At the r2SCAN+rVV10 on rev-vdW-DF2 geometries level, an ordered monolayer of the thiol C12H26S (R-SH → RS* + H*, R = dodecyl, H* on a surface anion) on bare monoclinic HfO2(001) (2.53 molecules per nm², 2 per cell) (remark: not checked against measurements; includes a rearrangement of the surface) shows an energy of reaction per attached molecule starting from the unfunctionalised substrate and the gas (negative if downhill) of -2.73 eV.

At the optB88-vdW on rev-vdW-DF2 geometries level, an ordered monolayer of the phosphonic acid C2H7O3P (R-PO(OH)2 → RPO3H* + ½ H2, R = ethyl) on bare (100) surface of TiN (4.48 molecules/nm², 2 per cell) (remark: not checked against measurements) shows an energy of reaction per attached molecule starting from the unfunctionalised substrate and the gas (negative if downhill) of -3.45 eV.